Calculated properties

r²SCAN ΔSCF on r²SCAN+rVV10 geometries run on bare Ir(111), O atom (bonded to H and O, and to Ir of the surface) of intact adsorbed H2O2, coverage 0.98 per nm² (remark: at best metastable, as a reacted form is lower) finished: binding energy E_b of the oxygen 1s level with respect to the Fermi energy after calibration to one experimental line = 533.16 eV
RPBE//r²SCAN+rVV10 run on clean NiO(100), reaction Ni(OCH3)2* + 2 H* (on O) → Ni vacancy holding 2 H + Ni(OCH3)2(g) at a top Ni atom (originally bonded to 5 O), simulation cell with a 1.38 nm² cross-section parallel to the surface (remark: not checked against measurements; another spin state is close in energy) finished: energy cost of releasing the etch product from the surface into the gas phase = 0.83 eV